First-principles data

With DFT (LDA), we obtain for CoI₂ (cobalt(II) iodide) (No. 164) a density of states within about 0.2 eV of the Fermi level of 0.890 states/eV per atom, a mean Fermi velocity of 2.286 10⁵ m/s, a spin polarisation near the Fermi level of 86.80 % and a largest spin moment on one atom of 0.850 μB.